Task: estimate the r²SCAN result for HgS3Sr2 (Fdd2).
Answer: bulk modulus K 38 GPa

Task: estimate the r2SCAN+U result for CrLi4O6Ti (C2).
Answer: bulk modulus K 116 GPa

Q: What does r2SCAN+rVV10 give for FeIn31Se16Sn16 (P2)?
A: The bulk modulus K is 43 GPa.

Q: What does r²SCAN give for CdGa4Rh5 (P4/mmm)?
A: The bulk modulus K is 192 GPa.

Q: What does r2SCAN+U give for MoO6V3 (Ia-3)?
A: The bulk modulus K is 212 GPa.

Q: What does r²SCAN give for AlGe3Ni4 (Cm)?
A: The bulk modulus K is 155 GPa.

Q: What does r²SCAN give for Be4CdTe5 (I-4)?
A: The bulk modulus K is 55 GPa.

Q: What does r2SCAN+rVV10 give for Cr2MgSe4 (Fd-3m)?
A: The bulk modulus K is 74 GPa.

Task: estimate the r²SCAN result for Ir5Rh (Cmmm).
Answer: bulk modulus K 363 GPa

Task: estimate the r2SCAN+U result for Li6Mn15O32 (P-1).
Answer: bulk modulus K 118 GPa

Q: What does r²SCAN give for NbReSi (Ima2)?
A: The bulk modulus K is 259 GPa.

Task: estimate the r²SCAN result for spinel zinc gallium oxide.
Answer: bulk modulus K 197 GPa
Measurements on it find a bulk modulus of 233 GPa (spinel).